DFT results

B2 CuZr, (111)-plane biaxial strain: -2% by DFT-PBE → average v$_{F}$ 3.038 10⁵ m/s
tetragonal Hg$_{2}$SeS in P-4m2, no. 115, (100)-plane biaxial strain: -3.6% by DFT-PBE → strain energy 16.98 meV/atom, ⟨σ$_{∥}$⟩ (tension positive) -2.592 GPa
InN in F-43m, -2% biaxial strain in the (001) plane by PBE+D3(BJ) → min. optical phonon freq. at Γ (imag. as negative) 452.9 cm^-1
Sn6SiC5 in Cm by DFT-r2SCAN → minimum first-shell coordination distance d$_{min}$ of Sn 2.142 Å, maximum distance from Sn to its first-shell neighbors 3.643 Å
zinc-blende InP in F-43m, no. 216, (001)-plane biaxial strain: +3% by GFN1-xTB (tight binding) → strain energy 11.19 meV/atom, ⟨σ$_{∥}$⟩ (tension positive) 2.239 GPa
tetragonal Fe$_{2}$SeTe in P4mm, no. 99 by DFT (LDA) → density of states within about 0.2 eV of the Fermi energy 0.764 states/eV per atom, average v$_{F}$ 2.803 10⁵ m/s, spin polarization near the Fermi level 11.40 %, highest spin moment of any atom 2.139 μ_B
monoclinic cadmium magnesium oxide CdMg$_{4}$O$_{5}$ in Cm, no. 8 by DFT-PBE (remark: doubtful) → harmonic average of the effective mass of holes over crystal directions 2.181 m_0
B2 BeCo by DFT (LDA) (remark: doubtful; without LO-TO splitting) → maximum zone-center phonon frequency (no LO-TO splitting) 571 cm^-1
rhombohedral strontium mercury fluoride SrHgF$_{3}$ in R3c, no. 161 by DFT-PBEsol → density ρ 6.106 g cm⁻³, mean NN distance 2.424 Å, lattice parameter along the a axis 6.315 Å, lattice parameter c 16.31 Å, mean bond length between the Sr site and its 6 nearest neighbours 2.419 Å
sulvanite-type Cu$_{3}$NbS$_{4}$ by DFT-PBEsol → formation enthalpy -0.63 eV per atom
Ba2BiNbO6 in P4/mmm by SCAN (remark: doubtful: it includes the strain energy of another functional's geometry) → formation enthalpy -2.53 eV per atom
TiNbAlC in P-3m1, -1.2% uniaxial strain along [1-100] by DFT (LDA) → lattice parameter along the a axis 3.021 Å, lattice parameter c 13.69 Å, density ρ 5.481 g cm⁻³, mean NN distance 2.288 Å, minimum first-shell coordination distance d$_{min}$ of Nb 2.139 Å, maximum distance from Nb to its first-shell neighbors 2.149 Å